According to r2SCAN ΔSCF, F on O's site next to Sc on Hf's site in HfZrO4 [Pc] (polar orthorhombic phase, Hf and Zr in alternate (001) planes, charge 0, on the O site with 2 Hf at 2.04 to 2.13 Å and 1 Zr at 2.17 Å, atom: Sc with 6 O at 2.11 to 2.31 Å and 1 F at 2.15 Å, part of the defect) (remark: such values missed their lab check, which had only other elements) has a Sc 2p XPS chemical shift vs. Sc on the Hf site (q = -1) of 0.37 eV, a Sc 2p BE shift due to initial-state effects, relative to the Sc-on-Hf defect at q = -1 of 0.34 eV and a final-state screening term in ΔEB(Sc 2p) relative to Sc_Hf(q = -1) of 0.03 eV.